ScIr2Ga4 (0001) surface in R-3m, 13.8 Å film
functional: TASK
density of states within about 0.2 eV of the Fermi energy: 0.448 states/eV per atom

Sr3Ga4 in Immm
functional: DFT-r2SCAN
density of states within about 0.2 eV of the Fermi energy: 0.608 states/eV per atom